Calculated properties

crystal, space group, system, functional, remark, substitutional energy [eV]
Sr2AlNbO6, Fm-3m, "Cr substituting for Al, 1 in 4", r²SCAN, doubtful, 2.15
rhombohedral sodium silver fluoride (NaAgF₂), No. 166, "Mg replacing Na, 1 in 7", r²SCAN, -, -1.79
tetragonal intermetallic TaPd, No. 129, "Pt replacing Pd, 1 in 16", r²SCAN, -, -0.69
tetragonal intermetallic Ta₂CuAl₅, No. 123, "Mn replacing Cu, 1 in 4", r²SCAN, -, -0.36
monoclinic intermetallic Ba₃Zn₄Ga₂, No. 12, "Al replacing Zn (next to 2 Ga and 1 Zn), 1 in 12", PET-MAD-S 1.6 (machine-learned potential), -, 0.08
chalcopyrite GeMgP₂, -, "Bi replacing Mg, 1 in 10", mBEEF, doubtful: it includes the strain energy of another functional's geometry, 3.66
wurtzite AlN, No. 186, "Se replacing N, 1 in 24", HSE06, doubtful: it includes the strain energy of another functional's geometry, 6.51
Cr, Pm-3n, "Ti substituting for Cr (14-fold site), 1 in 32", PBEsol, -, 0.18